DFT-r2SCAN predicts that single-layer NbOBr2 with the NbOI2-type structure (biaxial strain of +2%, optimized from a polar starting geometry) (remark: the same calculation in r2SCAN+rVV10 missed its lab check) has a polar displacement of the metals along the metal-oxygen chain axis of 0.192 Å. DFT-PBEsol predicts that single-layer NbOCl2 with the NbOI2-type structure (initialized with a polar distortion and relaxed) (remark: the same calculation in r2SCAN+rVV10 missed its lab check) has a polar displacement of the metals along the metal-oxygen chain axis of 0.115 Å.